- tetragonal Re₂AgZn (P4/mmm): r²SCAN enthalpy of formation 0.57 eV per atom
- monoclinic CoPt₂NiSi₄ (Pm): MS2 (remark: doubtful: it includes the strain energy of another functional's geometry) enthalpy of formation -0.50 eV per atom
- monoclinic Hf₃ZrS₆Se₂ (Pm): optB86b-vdW (remark: doubtful: it includes the strain energy of another functional's geometry) enthalpy of formation -1.65 eV per atom
- monoclinic In₃GaAs₂Sb₂ (Cm): PET-OMat-S (machine-learned potential) enthalpy of formation -0.18 eV per atom
- ZnSnS2 (P4mm): rev-vdW-DF2 enthalpy of formation -0.39 eV per atom
- orthorhombic ZnSbS (Pnma): AM05 (remark: doubtful: it includes the strain energy of another functional's geometry) enthalpy of formation -0.22 eV per atom
- orthorhombic Ga₃Al₃NSb₅ (Pmm2): LDA enthalpy of formation -0.02 eV per atom
- Pt₃Se₄Te₂, nanosheet: rev-vdW-DF2 enthalpy of formation -0.29 eV per atom
- cubic SnGeO₄ (F-43m): SevenNet-l3i5+D3(BJ) (machine-learned potential) enthalpy of formation -1.34 eV per atom
- monoclinic Al₄GeO₈ (C2/m): MACE-MPA-0 (machine-learned potential) enthalpy of formation -2.86 eV per atom
- monoclinic WPtS₄ (C2/m): PET-OMAD-S (machine-learned potential) (remark: doubtful: it includes the strain energy of another functional's geometry) enthalpy of formation -0.38 eV per atom
- orthorhombic Pb₃HfZr₂O₉ (Cmmm): MACE-MPA-0 (machine-learned potential) enthalpy of formation -2.59 eV per atom